## GaAl2BN4 (I-4), at 9 GPa
PET-OMat-S (machine-learned potential) results
volume: 9 Å³/atom

## Mo2IrRh (P4/mmm), +1.6% biaxial strain in the (001) plane
GGA-PBEsol results
remark: without LO-TO splitting
highest zone-center phonon: 193 cm-1

## rhombohedral Zn₃BeSe₃Te (R3m)
r²SCAN results
lowest optical phonon at the zone centre (negative if imaginary): 42.19 cm⁻¹
mean electronic relative permittivity: 6.590
long-wavelength refractive index (mean over directions): 2.567

## Ir2MnGa (P4/mmm)
MACE-MPA-0 (machine-learned potential) results
lowest optical phonon at the zone centre (negative if imaginary): 100.1 cm⁻¹